| formula | system | functional | remark | phonon thermal conductivity at room temperature with mean free paths limited to 20 nm by boundary scattering [W/m-K] | phonon thermal conductivity at room temperature with mean free paths limited to 100 nm by boundary scattering [W/m-K] | phonon thermal conductivity at room temperature with mean free paths limited to 1000 nm by boundary scattering [W/m-K] |
|---|---|---|---|---|---|---|
| 4H-carborundum | Se atom occupying a C lattice site, 4H polytype, hexagonal (h) C site, charge +2, no free-carrier scattering, 1e20 defects/cm³, averaged over directions | PBEsol (partly with r2SCAN force constants) + T-matrix and Boltzmann transport | the same calculation in r2SCAN missed its lab check on dopants that give free carriers; the defect's scattering is probably a little low | 23.9 | 49.0 | 82.5 |